shorted capacitor with a tetragonal BaTiO₃ (001) ferroelectric layer (P4mm) on SrRuO₃(001) with SrO termination and under Al(001), 17 cation planes thick, ending in TiO2, cubic perovskite SrRuO3 and fcc Al strained to fit the film, abrupt single-domain model, polarized away from the top interface, at the interface that the polarization points toward by r2SCAN+rVV10 (remark: not checked against measurements; an electrode reconstructed) → areal density of Ti(film)–O(electrode) contacts 6.4 per nm², minimum d(Ti–O) across the interface (film Ti, electrode O) 1.80 Å, mean interfacial bond length between film Ti and electrode O 1.80 Å, areal density of O(film)–Sr(electrode) contacts 25.4 per nm², minimum d(O–Sr) across the interface (film O, electrode Sr) 2.86 Å, mean interfacial bond length between film O and electrode Sr 2.86 Å
trinickel silicide (#221), vacancy-mediated Pd diffusion, substitutional on the Ni site, paired with V_Ni by optB86b-vdW on r2SCAN geometries (remark: not checked against measurements) → binding energy of the solute–vacancy pair (positive values mean binding) 0.20 eV
bare monoclinic HfO2(-111), one impact of a neutral 50 eV Ar atom, incident at 30° from the normal, on a line that passes 1.97 Å from O 1.0 Å below the top and 0.48 Å from Hf 1.5 Å below the top, slab at 0 K by r2SCAN molecular dynamics (remark: not checked against measurements; one trajectory, not a mean) → number of broken bonds remaining in the slab 0.00
the reaction Si3H8* → SiH3SiH2SiH2* + H* on Ni/Si-terminated NiSi(111) precovered with 1.9 Me-amd per nm², 1.54 nm² cell, Me-amd: N,N'-dimethylacetamidinate by harmonic transition-state theory on rev-vdW-DF2 (remark: this method missed its lab check on clean surfaces' barriers; the layer rearranges into a higher form than its reference, and a lower one may exist; the search may have missed a lower arrangement of the layer; the saddle is mainly another motion than the bond's breaking; may be too fast, as any rise to the separated fragments isn't counted; a reactant or product has no intact minimum) → log10 of the probability of reaction per impinging gas molecule at 300 °C, provided the layer does not block it -3.8
Ru in place of one Si atom 5.4 Å below the Sc-terminated ScSi(010) surface, axes c < a < b by BEEF-vdW on rescaled rev-vdW-DF2 geometries (remark: the same calculation in rev-vdW-DF2 missed its lab check on pure metals; run without spin, though it may be magnetic) → energy to replace one silicon atom with ruthenium using the elemental solids as reservoirs 1.29 eV
SiO₂/Si₀.₇₅Ge₀.₂₅(110) strained to Si, Si dangling bond (backed by three Si, a centre of the Pb family) near the interface, 0.7 Å into the Si0.75Ge0.25 from interface 2, total charge 0, reaction: Si• + HF → Si-F + H by HISS (remark: one path at one site in one model; not checked against measurements) → reaction energy from isolated reactants to isolated products 0.48 eV
a-In–Ga–Zn–O with cation ratio In:Ga:Zn = 1:4:1, H atom (of a hydroxyl; nearest O at 0.988 and 1.81 Å; its O has Ga at 1.91 Å (which has 4 O), Ga at 1.98 Å (4 O)) at interstitial H (charge -1; as a hydroxyl; nearest metals Ga at 2.5 Å, Ga at 2.5 Å, Ga at 2.7 Å, Ga at 2.9 Å and Zn at 2.9 Å) by HSE06 on r2SCAN geometries (remark: such values missed their lab check, which had only other elements; a learned potential made the glass; metals trap two of the electrons, and in HSE06 such forms are almost never as stable as charge +1; includes a lasting rearrangement of the glass) → C_Q(²H) 0.222 MHz, quadrupolar asymmetry parameter ηQ 0.12
near-interface W vacancy in the amorphous HfO₂/monolayer WS₂ stack, 3.1 Å into the monolayer WS2 from interface 2, at a site bonded to 6 S, Fermi level at the VBM of monolayer WS2, against bcc W by HSE06+D3(BJ) (remark: one site in one model; the carrier is trapped on other atoms nearby; a hybrid's energy for a metal is a doubtful reference; not checked against measurements) → formation energy (q = -1) 8.34 eV, formation energy (q = -2) 9.61 eV, formation energy (q = -3) 11.41 eV